Computed values

With a search for hops corrected in HSE06 (with a learned potential, which alone relaxed some or all structures), we obtain for Y5Gd3O12 [P1] (remark: here with no correction for the supercell's size) an O vacancy migration barrier along the lowest-energy path (HSE06) of 0.90 eV. With a search for hops corrected in HSE06 (with a learned potential, which alone relaxed some or all structures), we obtain for W2La3Li3O12 [Ia-3d] (ion: O, by: vacancy, directions: 1) (remark: here with no correction for the supercell's size) an O vacancy migration barrier along the lowest-energy path (HSE06) of 1.15 eV. With HSE06 (on a learned potential's structures, which DFT didn't relax again where its forces were small, with any size correction from that potential's own relaxations, and in HSE06's lattice), we obtain for CuMg5O6 [C2/m] an O vacancy migration barrier along the lowest-energy path (HSE06) of 1.91 eV. Calculations on WLi4O5 [P-1] (ion: O, by: vacancy, directions: 1) with a search for hops corrected in HSE06 (with a learned potential, which alone relaxed some or all structures) (remark: here with no correction for the supercell's size) yield an O vacancy migration barrier along the lowest-energy path (HSE06) of 2.37 eV. With a search for hops corrected in HSE06 (with a learned potential, which alone relaxed some or all structures), we obtain for BaCs2O2 [R-3m] (ion: O, by: vacancy, directions: 1) (remark: here with no correction for the supercell's size) an O vacancy migration barrier along the lowest-energy path (HSE06) of 0.46 eV. With a search for hops corrected in HSE06 (with a learned potential, which alone relaxed some or all structures), we obtain for W6MgO12 [R-3] (ion: O, by: vacancy, directions: 1) (remark: here with no correction for the supercell's size) an O vacancy migration barrier along the lowest-energy path (HSE06) of 1.59 eV. With HSE06 (on a learned potential's structures, which DFT didn't relax again where its forces were small, with any size correction from that potential's own relaxations, and in HSE06's lattice), we obtain for Zn2Ni11O13 [Immm] (remark: here with no correction for the supercell's size) an O vacancy migration barrier along the lowest-energy path (HSE06) of 2.09 eV. Calculations on FeTi3TaO10 [Imma] (ion: O, by: vacancy, directions: 1) with a search for hops corrected in HSE06 (with a learned potential, which alone relaxed some or all structures) (remark: here with no correction for the supercell's size) yield an O vacancy migration barrier along the lowest-energy path (HSE06) of 0.21 eV.